Calculated properties

| Crystal | Space group | Functional | Mean interband ε2 from 800 to 2500 nm |
|---|---|---|---|
| La2Ru2Ga2B | C2/m | DFT (r2SCAN) | 28 |
| Y₃Pd₃Ga₈ | Immm, orthorhombic | DFT (r2SCAN) | 33 |
| Pt₂AuB₂ | I4/mmm, tetragonal | DFT (r2SCAN) | 3.4 |
| Cs₂Au₃Sb₄ | Fmmm, orthorhombic | r2SCAN+rVV10 | 7.0 |
| HfTi₃Al₃ | P6₃/m, hexagonal | DFT (r2SCAN) | 40 |
| SrPd₂P₄ | Fddd, orthorhombic | DFT (r2SCAN) | 17 |
| Mo₃N₂ | R3̄c, rhombohedral | DFT (r2SCAN) | 52 |
| Ru₂InSi | P4/mmm, tetragonal | DFT (r2SCAN) | 11 |
| Ca₂NiGe₃ | Fmmm, orthorhombic | DFT (r2SCAN) | 19 |
| C49 titanium disilicide | Cmcm, orthorhombic | DFT (r2SCAN) | 24 |
| ScHfPt | Pnma, orthorhombic | DFT (r2SCAN) | 22 |
| Sc₃RhGa₃Si₂ | P6̄2m, hexagonal | DFT (r2SCAN) | 20 |